Calculated properties

When Al₂Cu₄Y in I4/mmm is calculated with r²SCAN, the volume is 14.7 Å³/atom.